NaGaGeSe2S2 in C2 | PBEsol | hole mass (harmonic mean over directions): 0.739 m_e | shear modulus (Hill average): 11.12 GPa | Young's modulus (Hill average): 28.85 GPa | highest zone-centre vibration of the computed cell: 380.4 cm⁻¹ | energy of mixing from NaGaGeS4 and NaGaGeSe4 in the I-4 structure: -2.881 meV/atom | Poisson's ratio (Hill average): 0.298
ordered RbSi0.5Ge0.5H3 in Pm | LDA | hole mass (harmonic mean over directions): 1.553 m_e | shear modulus (Hill average): 8.67 GPa | Young's modulus (Hill average): 22.14 GPa | highest zone-centre vibration of the computed cell: 1858 cm⁻¹ | energy of mixing from RbSiH3 and RbGeH3 in the P21/m structure: 0.632 meV/atom | Poisson's ratio (Hill average): 0.277
IrNaAg2H6 in Fm-3m | r2SCAN+D3(BJ) | hole mass (harmonic mean over directions): 0.980 m_e | highest zone-centre vibration of the computed cell: 2360 cm⁻¹
Cs2ZnCl4 (dicesium zinc tetrachloride) in I4/mmm | BEEF-vdW (remark: doubtful) | hole mass (harmonic mean over directions): 2.006 m_e
Sn3TiS5Se3 in R3m | optB88-vdW (remark: doubtful: the gap is so narrow that the bands may be inverted) | hole mass (harmonic mean over directions): 0.557 m_e
ordered CdAs1.25P0.75 in P2 | r2SCAN (remark: doubtful) | hole mass (harmonic mean over directions): 0.218 m_e
BiCa4SeSI in I-4m2 | LDA (VWN) (remark: doubtful) | hole mass (harmonic mean over directions): 0.393 m_e
SrTe3 in P4/mbm | WC | hole mass (harmonic mean over directions): 0.221 m_e
In3Ga2Al2P7 in R3m | PBEsol | hole mass (harmonic mean over directions): 0.229 m_e | shear modulus (Hill average): 40.07 GPa | Young's modulus (Hill average): 102.3 GPa | elastic constant C11: 135.3 GPa | elastic constant C12: 48.44 GPa
ordered Mg0.5Cd0.5SiP2 in I-4 | LDA | hole mass (harmonic mean over directions): 0.344 m_e
Rb3K2AgO2Te in P-4m2 | PBEsol (remark: doubtful) | hole mass (harmonic mean over directions): 1.912 m_e
HgAgNaSiSeTe3 in P1 | SG4 (remark: doubtful) | hole mass (harmonic mean over directions): 0.738 m_e